Simulation summary

rhombohedral HfNbB<sub>2</sub> [R-3m]
functional: DFT (PBEsol)
remark: without LO-TO splitting
highest zone-center phonon frequency: 622 cm-1